Simulation summary

SevenNet-l3i5 (machine-learned potential) run on PdAg₂F₃Br in Amm2 finished: enthalpy of formation = -0.91 eV/atom
GGA-PBEsol run on CdU in P4/mmm finished: enthalpy of formation = 0.28 eV/atom
LDA run on AlGaPd₂Sr in I4̄m2 finished: enthalpy of formation = -0.71 eV/atom
rev-vdW-DF2 run on CuSnS3 in R-3 finished: enthalpy of formation = -0.30 eV/atom
LDA run on ordered HfIrCoIn₀.₅Ga₀.₅ in P4̄m2 (remark: doubtful: it includes the strain energy of another functional's geometry) finished: enthalpy of formation = -0.49 eV/atom
AM05 run on ordered AgBSTe₀.₅Se₀.₅ in C2 (remark: doubtful: it includes the strain energy of another functional's geometry) finished: enthalpy of formation = -0.06 eV/atom
AM05 run on Ga₂SSe₂ in C2/m finished: enthalpy of formation = -0.51 eV/atom
rSCAN run on ScMg₄Se₅ in I4/mmm (remark: doubtful: it includes the strain energy of another functional's geometry) finished: enthalpy of formation = -1.50 eV/atom
PET-OMat-S (machine-learned potential) run on Mn₂TaHf in I4₁/amd finished: enthalpy of formation = -0.23 eV/atom
r²SCAN run on MnPtPdTe₆ in P312 (remark: doubtful: it includes the strain energy of another functional's geometry) finished: enthalpy of formation = -0.36 eV/atom
optPBE-vdW run on RhTa₅ in C2/m (remark: doubtful: it includes the strain energy of another functional's geometry) finished: enthalpy of formation = -0.22 eV/atom
RPA@r²SCAN run on GaHfMg₂ in P4/mmm finished: enthalpy of formation = -0.16 eV/atom
HSE run on MnNi3S4 in P-43m (remark: doubtful: it includes the strain energy of another functional's geometry) finished: enthalpy of formation = -0.24 eV/atom
vdW-DF-cx run on Ti₂SnSe₆ in C2/m (remark: doubtful: it includes the strain energy of another functional's geometry) finished: enthalpy of formation = -0.88 eV/atom
WC run on ordered SnS₀.₈Se₀.₂ in I4/m (remark: doubtful: it includes the strain energy of another functional's geometry) finished: enthalpy of formation = -0.46 eV/atom
GGA-PBEsol run on Ta2MoWN2 in P21/m finished: enthalpy of formation = -0.88 eV/atom